Simulation summary

- HgBiAs (P3m1): r2SCAN+rVV10 interband ε2 (3 eV) 16, interband ε2 (5 eV) 3.1
- Hf3Rh2Ga3 (P-62m): r2SCAN colour CIELAB (L*) 79, colour CIELAB (a*) 2, colour CIELAB (b*) 3, colour CIELAB (C*) 4
- BaMg₄Ge₂Si (P4/mmm): r2SCAN formation energy -0.43 eV per atom
- BaSr₃Au (Pm3̄m): r2SCAN calculated band gap 0.00 eV
- LaBr₃ (Cmcm): r2SCAN+rVV10 shifted to the HSE06 gap refractive index at long wavelengths 2.06, electronic permittivity 4.23, refractive index at 589 nm 2.12, birefringence at long wavelengths 0.095, birefringence at 589 nm 0.105, Abbe number 23; vs measured: LaBr3 (P63/m): refractive index = 2.05 (Ce-doped)
- ZnCrRhO4 (Imma): r2SCAN+U field gradient Vzz (Zn) -0.98 ×10²¹ V/m², field gradient's asymmetry (Zn) 0.31, quadrupole coupling size (Zn) 2.88 MHz, highest NQR line (Zn) 0.849 MHz, field gradient Vzz (Cr) -0.79 ×10²¹ V/m², field gradient's asymmetry (Cr) 0.24
- KCuTiSe2S (P21/m): r2SCAN mean Bader basin volume (K) 20.9 Å³, mean Bader basin volume (Cu) 13.1 Å³, mean Bader basin volume (Ti) 9.5 Å³, mean Bader basin volume (Se) 31.6 Å³, mean Bader basin volume (S) 26.5 Å³
- La₃MgO (Pmmm): r2SCAN+rVV10 bulk modulus 46 GPa
- BiO₂ (R3m): r2SCAN mean Bader charge (Bi) 2.25 e, mean Bader charge (O) -1.12 e
- K₂TlCeS₄ (P2/m): r2SCAN+rVV10 electrons per atom (filled shells, K 3p) 6.0, band centre from the Fermi level (filled shells, K 3p) -14.00 eV, electrons per atom (filled shells, Tl 6s) 1.3, band centre from the Fermi level (filled shells, Tl 6s) -6.34 eV, electrons per atom (filled shells, Tl 6p) 1.4, electrons per atom (filled shells, Ce 5d) 1.8
- Ta₅Cu (Cmmm): r2SCAN absorption of a small sphere in water (400 to 700 nm) 15 μm²/μm³, absorption of a small sphere in water (700 to 1350 nm) 3.9 μm²/μm³
- Sr3Zn2Al3 (Cmcm): r2SCAN field gradient Vzz (Zn) -4.31 ×10²¹ V/m², field gradient's asymmetry (Zn) 0.51, quadrupole coupling size (Zn) 12.7 MHz, highest NQR line (Zn) 3.64 MHz
- LaPd2Al3 (Cmcm): r2SCAN formation energy -0.84 eV per atom
- Cu2GaAlS4 (I-42m): r2SCAN shifted to the HSE06 gap calculated onset above band gap 0.08 eV, onset of direct absorption at 10 per μm 3.46 eV, direct absorption at 589 nm 0.00 per μm, efficiency of an ideal solar cell 0.5 μm thick by direct absorption 15.8 %
- Sc2SnC (R-3m): r2SCAN (remark: metallic, and in good metals electrons carry most of the heat) electronic thermal conductivity by Wiedemann Franz at 300 K 24 W/(m K), bulk over shear modulus 1.52, longitudinal sound speed 6.10 km/s, transverse sound speed 3.61 km/s, mean sound speed 4.00 km/s, Debye temperature 452 K, minimum lattice thermal conductivity 1.1 W/(m K)
- FrK₂Ag₃Bi₂ (R3̄m): r2SCAN+rVV10 mean Bader basin volume (Fr) 44.0 Å³, mean Bader basin volume (K) 22.7 Å³, mean Bader basin volume (Ag) 28.6 Å³, mean Bader basin volume (Bi) 45.7 Å³